Calculated properties

DFT (r2SCAN) run on Nb₂MnSe₄ in #12, AFM, alternating (001) planes (remark: doubtful: it includes the strain energy of another functional's geometry) finished: energy relative to the FM-initialized state = -3.31 meV per Mn atom
hybrid DFT (HSE06) run on Pr₂Zr₂O₅S₂ in #139, under 5 GPa finished: calculated bandgap energy = 2.88 eV